Computed values

Task: estimate the TPSS result for GeSi<sub>3</sub>O<sub>8</sub> [#150] (remark: doubtful: it includes the strain energy of another functional's geometry).
Answer: relative energy vs. P3 ordering 0.188 meV per atom